Simulation summary

Crystal  Symmetry  Functional  Formation energy [eV per atom]
Cu2CdGe3S8  P2  r²SCAN  -0.4
CdLi₂Se₄Si  Pmn2₁  HSE06+D3  -1.0
B₃PS₃  C222₁  r²SCAN  -0.4
CsKLa2Th2Ti2O12  Pmma  r²SCAN  -3.5
AgAu4  I4/m  r²SCAN  0.0
hafnium germanate  P2/c  r²SCAN  -2.8
TlBaCaY(C₂O₄)₄·8H₂O  I-4  r²SCAN+rVV10  -1.5
Al₂Be₂La₄O₁₁  C2  r²SCAN  -3.5
AlNbOsTc  F-43m  r²SCAN  -0.5
As₂O₁₀Ti₂Zn  P2₁/c  r²SCAN+rVV10  -2.2
Al₂As₂TeZn  C222₁  r²SCAN  -0.6
As₂₈Sr₂₄Te₂₇  Pm  r²SCAN+rVV10  -1.2
Co₂N₃W  Cmc2₁  r²SCAN  -0.1
B₈Hg₉Pr₄Rh₁₂Ru₃  P6/mmm  r²SCAN  -0.5
Ca₂Ge₄Nb₃  Pnma  r²SCAN  -0.6
In₅N₁₁Zr₈  R-3m  PBEsol  -1.3